RhKIO6 (space group P312) by r2SCAN → quadrupole coupling size (O) 8.36 MHz, highest NQR line (O) 2.23 MHz